Simulation summary

vdW-DF-C09 run on (10-10) LaPt2Ga surface [P63/mmc], 15.2 Å film finished: work function = 3.39 eV
r2SCAN+rVV10 run on LaAuIn5 [P4/mmm] finished: density of states within about 0.4 eV of the Fermi level = 0.410 states/eV per atom
rev-vdW-DF2 run on (110) Sc2RuPd surface [P4/mmm], 9.1 Å film finished: work function = 4.18 eV
PBEsol run on Pb2AsI [R3m], substitutional S impurity at the As site (SAs), 1 in 7 finished: substitution energy = -0.56 eV
PBEsol run on AgSbTe2 [P-3m1], neutral Te-site vacancy (VTe) (next to 3 Ag and 3 Sb), 36-atom cell finished: density of states within about 0.4 eV of the Fermi level = 0.420 states/eV per atom
TASK run on Cs3SbTe3 [R3m] finished: electron effective mass = 0.61 m_e
BEEF-vdW run on Cu4Zn3 [R-3] finished: density of states within about 0.4 eV of the Fermi level = 0.270 states/eV per atom
r2SCAN run on B11 TiAg, substitutional Sc impurity at the Ti site (ScTi), 1 in 16 finished: density of states within about 0.4 eV of the Fermi level = 0.489 states/eV per atom
r2SCAN run on La2Pd3TiSn4 [C222], substitutional Bi impurity at the Sn site (BiSn) (site 2 of 3), 1 in 12 finished: lattice constant a = 6.351 Å, lattice constant b = 6.357 Å, lattice constant c = 11.55 Å, mean distance from the doped site to its 4 nearest neighbours = 2.789 Å, change in volume per atom = 0.932 %
LDA run on cubic ReO3 [Pm-3m] finished: density of states within about 0.4 eV of the Fermi level = 0.210 states/eV per atom
PBEsol run on InGa3PAs3 [P1], substitutional Sb impurity at the As site (SbAs) (next to 2 Ga and 2 In), 1 in 12 finished: substitution energy = 0.73 eV
PET-OMAD-S (machine-learned potential) run on Pd2Se3 [Pbcn] finished: formation energy = -0.31 eV/atom